DFT results

W3MoS8 (space group Pm); r2SCAN+D3(BJ); volume 17.9 Å³/atom
CuAgAl2Te4 (space group I-4); PET-OMat-S (machine-learned potential); volume 29.7 Å³/atom